When Y2NiAlO6 [P21/c] is calculated with r²SCAN+U, the effective electron mass at 24° to the ab-plane normal is 2.9 mₑ, the electron effective mass along b is 5.6 mₑ and the electron effective mass along an axis tilted 11 degrees from [10−1] is 26 mₑ.

We ran r²SCAN+rVV10 on C6H16Br6N4O4Re [P-1] and found that its electron effective mass at 17° from the a axis is 3.7 mₑ, its electron effective mass m_e* (22° off the b-axis) is 5.0 mₑ and its effective electron mass along c* is 34 mₑ.

When MgHgS2 [P-4m2] is calculated with r2SCAN, the in-plane (ab) electron effective mass is 0.18 mₑ and the electron effective mass m_e* along the c direction is 0.22 mₑ.

When RbSr2SbO5 [Immm] is calculated with r2SCAN, the effective mass of electrons along the crystallographic a axis is 0.39 mₑ, the electron effective mass m_e* along the c direction is 0.40 mₑ and the electron effective mass along b is 0.60 mₑ.